First-principles data

## TiCrN2 in No. 123, (110) face, 4.2 Å thick film
r²SCAN results
average DOS within approximately ±0.2 eV of the Fermi level: 0.372 states/eV per atom
near-E_F spin polarization: 16.64 %
largest local spin magnetic moment μ_spin: 2.995 μB

## HfZrTi2O8 in No. 82
GLLB-SC results
CBM effective mass: 6.24 m₀

## ordered Hf0.5Zr0.5O2 in No. 7, (010) face, 15.1 Å thick film
GGA-PBEsol results
specific surface energy: 1.9 J/m^2

## ordered Cd0.5Zn0.5Cl2 in No. 12
PET-OMat-S+D3(BJ) (machine-learned potential) results
E_form: -1.3 eV/atom